[HISS] O-site vacancy in 1:1 Ga:Sn amorphous oxide (cation atomic ratio), EF = E_CBM, μ = ½E(O2) (remark: a learned potential made the glass; not checked against measurements): standard deviation of the formation energy over sites, charge state +2 = 0.95 eV